| Formula | Space group | Case | Theory | Result |
|---|---|---|---|---|
| InAgTeSe | #10 | - | PET-MAD-S 1.6 (machine-learned potential) | Hill shear modulus 10.24 GPa; isotropic Young's modulus in the Voigt–Reuss–Hill (VRH) scheme 28.55 GPa; VRH Poisson's ratio 0.394; aggregate compressional wave velocity V$_P$ 2.911 km/s; S-wave velocity of the polycrystalline material 1.216 km/s; elastic Debye temperature θ$_D$ 138.7 K |
| Ni2CuAl5 | Imm2 | - | SevenNet-l3i5 (machine-learned potential) | Hill shear modulus 31.06 GPa; isotropic Young's modulus in the Voigt–Reuss–Hill (VRH) scheme 85.66 GPa; VRH Poisson's ratio 0.379; aggregate compressional wave velocity V$_P$ 5.697 km/s; S-wave velocity of the polycrystalline material 2.517 km/s; elastic Debye temperature θ$_D$ 356.4 K |
| Ag8Al | C2/m | - | PET-OMat-S (machine-learned potential) | Hill shear modulus 22.19 GPa; isotropic Young's modulus in the Voigt–Reuss–Hill (VRH) scheme 61.44 GPa; VRH Poisson's ratio 0.385; aggregate compressional wave velocity V$_P$ 3.551 km/s; S-wave velocity of the polycrystalline material 1.537 km/s; elastic Debye temperature θ$_D$ 199.2 K |
| TiNAt | Pmmn | - | vdW-DF2 | Hill shear modulus 20.76 GPa; isotropic Young's modulus in the Voigt–Reuss–Hill (VRH) scheme 52.41 GPa; VRH Poisson's ratio 0.262 |
| SrAg2Al2 | P4/nmm | - | PET-MAD-S 1.6 (machine-learned potential) | Hill shear modulus 24.77 GPa; isotropic Young's modulus in the Voigt–Reuss–Hill (VRH) scheme 65.20 GPa; elastic stiffness constant C$_{11}$ 101.1 GPa; elastic stiffness constant C$_{12}$ 24.33 GPa; elastic stiffness constant C$_{13}$ 51.15 GPa; elastic stiffness constant C$_{33}$ 76.93 GPa |
| LaFeAl$_4$ | #51 | - | PET-OMat-S (machine-learned potential) | Hill shear modulus 56.45 GPa; isotropic Young's modulus in the Voigt–Reuss–Hill (VRH) scheme 138.2 GPa; VRH Poisson's ratio 0.225; aggregate compressional wave velocity V$_P$ 5.907 km/s; S-wave velocity of the polycrystalline material 3.521 km/s; elastic Debye temperature θ$_D$ 439.6 K |
| Cs$_2$TlAlCl$_6$ | #225 | - | vdW-DF2 | Hill shear modulus 9.30 GPa; isotropic Young's modulus in the Voigt–Reuss–Hill (VRH) scheme 25.15 GPa; elastic stiffness constant C$_{11}$ 55.76 GPa; elastic stiffness constant C$_{12}$ 14.45 GPa; elastic stiffness constant C$_{44}$ 5.09 GPa |
| Sc$_4$RuNi$_2$Zn | #166 | - | SevenNet-0 (machine-learned potential) | Hill shear modulus 18.00 GPa; isotropic Young's modulus in the Voigt–Reuss–Hill (VRH) scheme 50.52 GPa; elastic stiffness constant C$_{11}$ 115.1 GPa; elastic stiffness constant C$_{12}$ 82.79 GPa; elastic stiffness constant C$_{13}$ 73.62 GPa; elastic stiffness constant C$_{33}$ 101.1 GPa |
| Sn7Ga2O6 | C2/m | - | PET-OMat-S (machine-learned potential) | Hill shear modulus 17.89 GPa; isotropic Young's modulus in the Voigt–Reuss–Hill (VRH) scheme 47.73 GPa; VRH Poisson's ratio 0.334; aggregate compressional wave velocity V$_P$ 3.354 km/s; S-wave velocity of the polycrystalline material 1.675 km/s; elastic Debye temperature θ$_D$ 211.5 K |
| Ti4IrRh3As4 | P-43m | on the lattice of Hf4IrRh3As4 | PET-OMAD-S+D3(BJ) (machine-learned potential) | Hill shear modulus 51.42 GPa; isotropic Young's modulus in the Voigt–Reuss–Hill (VRH) scheme 135.5 GPa; elastic stiffness constant C$_{11}$ 170.9 GPa; elastic stiffness constant C$_{12}$ 99.98 GPa; elastic stiffness constant C$_{44}$ 65.97 GPa; VRH Poisson's ratio 0.317 |
| hafnium germanate (HfGeO$_4$) | #12 | - | SevenNet-0+D3(BJ) (machine-learned potential) | Hill shear modulus 34.39 GPa; isotropic Young's modulus in the Voigt–Reuss–Hill (VRH) scheme 95.65 GPa; VRH Poisson's ratio 0.391; aggregate compressional wave velocity V$_P$ 5.321 km/s; S-wave velocity of the polycrystalline material 2.255 km/s; elastic Debye temperature θ$_D$ 323.7 K |
| Ba2ZnMoO6 | Fm-3m | - | MACE-MPA-0 (machine-learned potential) | Hill shear modulus 45.22 GPa; isotropic Young's modulus in the Voigt–Reuss–Hill (VRH) scheme 119.4 GPa; elastic stiffness constant C$_{11}$ 142.6 GPa; elastic stiffness constant C$_{12}$ 94.60 GPa; elastic stiffness constant C$_{44}$ 69.03 GPa; VRH Poisson's ratio 0.320 |